Calculated properties

When an extra F atom in amorphous TaC (mean over cells, without zero-point energy) is calculated with DFT (r2SCAN) (remark: not checked against measurements; an unconverged hop may be higher; leaves out a cell with no converged saddle; for H in metallic glasses such barriers are mostly above the measured ones; a learned potential made the glass), the energy barrier to permeation per permeating atom measured from gas-phase F$_{2}$ is -0.57 eV.
When interstitial Ta in GaAl3P4 [P-43m] (an ordered alloy) is calculated with r2SCAN with HSE06 band edges (remark: a lower state may be missing; spin-orbit coupling matters here, and is left out; less sure for a partly filled d or f shell; a charge may not be stable), the (0/-) acceptor level above the valence band is 2.28 eV and the (0/-) acceptor level below the conduction band is 0.02 eV.
We ran hybrid DFT (HSE06) on the Sc$_{Hf}$-H$_{i}$ associate in m-HfO$_{2}$ (lowest-energy configuration for each charge state) (remark: the pair may not be bound; not checked against measurements) and found that its lowest principal elastic dipole moment at charge -2 and E$_{F}$ = E$_{v}$ (positive sign: defect expands the lattice) is -2.3 eV, its middle principal elastic dipole moment at charge -2, Fermi level at VBM (sign convention: positive expands the crystal) is 2.8 eV and its highest elastic dipole principal value for the defect with charge -2, Fermi level at the top of the valence band (expansion positive) is 13.0 eV.
When the reaction Ge-Se + H2S → Ge-SH + H-Se of one molecule with one Ge-Se bond in amorphous GeSe2 (at one 2.36 Å bond picked as typical, with the attacked Ge bonded to 4 Se, and the leaving Se to 2 Ge at an angle of 102° to the bond) is calculated with r2SCAN+rVV10 (remark: a learned potential made the glass), the zero-point contribution to the precursor-state energy (referenced to the gas-phase molecule and pristine glass) is 0.08 eV, the zero-point vibrational energy (ZPVE) correction to the saddle-point energy relative to the free molecule and the gas-free glass is 0.01 eV and the ZPE correction to the reaction energy (from the gas-phase molecule and pristine glass) is 0.05 eV.